1. intermetallic TaV5Sn6 in Immm, No. 71: WC (remark: doubtful: it includes the strain energy of another functional's geometry) E_form 0.0 eV per atom
2. titanium telluride Ti3Te in Pm-3n, No. 223: PET-OMAD-S (machine-learned potential) min. optical phonon freq. at Γ (imag. as negative) 98.13 cm⁻¹